Calculations on γ-InSe in space group R3m with Cl on 3.12% of its Se sites, N(Cl) = 5.3×10²⁰ cm⁻³ (bulk layered crystal, periodic array of neutral dopants, site beside 3 In (in its layer's upper half, along z), at the undoped r2SCAN+rVV10 lattice, site symmetry 3m) with r2SCAN+rVV10 (remark: not checked against measurements) yield an average Cl nearest-neighbor distance of 2.716 Å, a deviation of the chlorine position from the ideal site of 0.23 Å and an average nearest-neighbor distance of the replaced atom in the undoped crystal of 2.645 Å.

Calculations on the band of the O-H stretch of weakly hydrogen-bonded OH bonded to Si (3 modes per cell) at the reacting site after the step O-SiMe3* + Si2Cl6 → O-Si(SiCl3)Cl2* + SiMe3Cl (earlier: SiMe3(NMe2) binds at O-H and loses NMe2 as HNMe2; SiCl3 = trichlorosilyl) on α-cristobalite SiO2(101) with 4.9 single silanols per nm² (1.6 nm² cell) with rev-vdW-DF2 (remark: such values missed their lab check in r2SCAN+rVV10; the product may have lower forms) yield an ω$_{harm}$ (intensity-weighted mean) of 3615 cm⁻¹.

Calculations on a Ga atom (bonded to 5 O; to 6 O without the defect; 3.77 Å from the defect) at interstitial H (charge +1; as a hydroxyl; nearest metals Ga at 2.3 Å, Ga at 2.3 Å, Ga at 2.5 Å, Ga at 3.3 Å and Ga at 3.3 Å) in amorphous gallium-zinc oxide (5:1 Ga:Zn) with r2SCAN meta-GGA (remark: not checked against measurements; a learned potential made the glass; without the cell's charged background, about 0.2 eV higher per unit of positive charge; with the core hole its sign may differ) yield a Ga 1s XPS binding energy shift (initial-state approximation) referenced to the mean of all Ga sites in the defect-free film of -0.37 eV and an initial-state Ga 1s core-level binding energy shift relative to the same atom in the defect-free structure of 0.22 eV.

With r2SCAN meta-GGA, we obtain for a near-interfacial H_i defect in the SiO$_{2}$-on-4H-SiC(1$\bar{1}$00) structure (depth 1.7 Å in amorphous SiO$_{2}$ measured from interface 1, bonds to 1 O in the +1 charge state and to 1 O in the -1 state, Fermi energy at the VBM of 4H-SiC, referenced to molecular H$_{2}$) (remark: one site in one model; its rebonding leaves an atom further out short of a bond; involves a charge that breaks a bond of the interface's own; the H stays a proton, with its electrons on the stack's own atoms; not checked against measurements) an E$_{f}$ (q = 0) of -0.10 eV and an E$_{f}$ (q = -1) of 1.50 eV.